{"compound": "N in Cu at 600 K", "method": "DFT-r2SCAN", "free energy of segregation to grain boundaries [eV]": -0.605, "segregation energy at the deepest site [eV]": -0.872, "volume added per dissolved atom [Å³]": 9.88}
{"compound": "(211) ZnGa6GeP8 surface", "space_group": "P-42m, no. 111", "method": "DFT-r2SCAN", "surface energy [J/m2]": 1.02}
{"compound": "Fm-3m SrF2(111)/I41/amd Mg2NF(101), lattice match 2", "method": "r²SCAN+rVV10 with HSE06 band edges", "valence offset (film less substrate) [eV]": -5.09, "conduction offset (film less substrate) [eV]": 0.310}
{"compound": "Fm-3m CaSe(100)/P4/nmm PbBrF(001)", "method": "r²SCAN+rVV10 with HSE06 band edges", "valence offset (film less substrate) [eV]": 2.14, "conduction offset (film less substrate) [eV]": 1.73}
{"compound": "I4/mcm Cr5B3(101) on top of P-4m2 AlGaAs2(001) [zincblende (100)], lattice match 4", "method": "r²SCAN+rVV10", "shortest distance across [Å]": 2.14, "interface dipole [eV]": 0.363}
{"compound": "P63mc GaN(10-10)/P63/mmc LiO(0001)", "method": "r²SCAN+rVV10 with HSE06 band edges", "valence offset (film less substrate) [eV]": 0.554, "conduction offset (film less substrate) [eV]": -0.608}
{"compound": "C49-TiSi2–InGaAs2(110) interface", "method": "DFT-r2SCAN", "interface energy [J/m²]": 0.420}
{"compound": "Fm-3m CaF2(111)/Fd-3m Ge(111)", "method": "r²SCAN+rVV10 with HSE06 band edges", "valence offset (film less substrate) [eV]": -4.77, "conduction offset (film less substrate) [eV]": 4.05}
{"compound": "(021) Zr3P surface", "space_group": "Pnma, no. 62", "method": "DFT-PBEsol", "surface energy [J/m2]": 2.00}
{"compound": "Re(0001) coating on W2C(101)", "method": "r²SCAN+rVV10", "work of separation [J/m²]": 4.66, "work of adhesion (at most twice the metal's surface energy) [J/m²]": 4.66, "contact angle [degrees]": 63.1, "spacing [Å]": 1.67}
{"compound": "Pna21 MgSiN2(100) on 4H SiC(10-10), fit 2", "method": "r²SCAN+rVV10", "work of separation [J/m²]": 2.81, "shortest distance across [Å]": 1.74, "interface dipole [eV]": -0.385}
{"compound": "Fm-3m MgO(100) on top of I-43m Ca4Al6O13(100), lattice match 2", "method": "r²SCAN+rVV10", "work of separation [J/m²]": 1.37, "shortest distance across [Å]": 1.74, "interface dipole [eV]": 1.31}
{"compound": "P63/mmc Nb2GaC(0001) on top of P63mc AlN(11-20), lattice match 3", "method": "r²SCAN+rVV10", "shortest distance across [Å]": 2.24, "interface dipole [eV]": 1.36}
{"compound": "Fm-3m Au(110) on P-3m1 MgI2(0001)", "method": "r²SCAN+rVV10", "remark": "this method failed a lab check: work of separation", "work of separation [J/m²]": 0.432}
{"compound": "Fm-3m NiO(100) on top of R-3m CuCrO2(1-102)", "method": "r²SCAN+rVV10", "work of separation [J/m²]": 2.17, "shortest distance across [Å]": 1.95, "interface dipole [eV]": -0.680}
{"compound": "I4/mmm In(110) on top of P63mc PbI2(0001) [4H polytype]", "method": "r²SCAN+rVV10", "shortest distance across [Å]": 3.71, "interface dipole [eV]": 0.111}
{"compound": "P63mc CdS(11-20) on C2/c Nb2O5(111)", "method": "r²SCAN+rVV10", "work of separation [J/m²]": 0.574, "shortest distance across [Å]": 2.23, "interface dipole [eV]": -0.244}
{"compound": "I-43m Pd16S7(110) on top of Pnma NiSi(111)", "method": "r²SCAN+rVV10", "work of separation [J/m²]": 3.33, "shortest distance across [Å]": 2.15, "contact potential [eV]": 0.525}
{"compound": "junction between Ge and Al0.5Ga0.5As0.6875P0.3125, (110) orientation, at the in-plane lattice constant of GaAs", "method": "HSE06 with spin–orbit coupling", "hole barrier from the first layer into the second [eV]": 1.03, "theoretical first layer's gap [eV]": 0.711, "theoretical second layer's gap [eV]": 1.97}
{"compound": "Cmcm InVO4(001) on C2/m Zn2V2O7(110)", "method": "r²SCAN+rVV10", "work of separation [J/m²]": 1.17, "shortest distance across [Å]": 1.99, "interface dipole [eV]": -0.897}
{"compound": "(310) Mg2ZnSeS2 surface", "space_group": "Cmc21, no. 36", "method": "DFT-r2SCAN", "surface energy [J/m2]": 0.53}
{"compound": "I41/amd Mo2N(001)/F-43m BeS(100) Schottky contact", "method": "r²SCAN+rVV10 with HSE06 band edges", "remark": "this method failed a lab check: a barrier's change between two metals on one substrate", "electron barrier [eV]": 1.66, "hole barrier [eV]": 2.41}
{"compound": "Fm-3m Cu(100) on top of Pnma SrZrO3(010)", "method": "r²SCAN+rVV10", "remark": "this method failed a lab check: work of separation", "work of separation [J/m²]": 1.33}
{"compound": "Fm-3m KF(100) on top of Cmce LaOS(110)", "method": "r²SCAN+rVV10", "work of separation [J/m²]": 0.620, "shortest distance across [Å]": 2.41, "interface dipole [eV]": -1.11}